First-principles data

1. SiSn in C2, (100) surface, 8.5 Å film, hydrogen-capped: HSE06 electron affinity (EA) 3.05 eV
2. Au2Zn2In in I4/mmm, Ge on the In site (Ge_{In}), 1 in 5: r2SCAN+SOC DOS near E_F (about ±0.4 eV) 0.293 states/eV per atom
3. α-quartz GeO2 in P3_121: PBEsol+D3 (remark: doubtful: it includes the strain energy of another functional's geometry) formation energy from the elements -1.65 eV/atom [experiment: formation enthalpy -131.7 kcal/mol, or -1.904 eV/atom (quartz type)]
4. Mg2MnI4Br2 in C2/m: LDA (remark: doubtful: it includes the strain energy of another functional's geometry) formation energy from the elements -1.23 eV/atom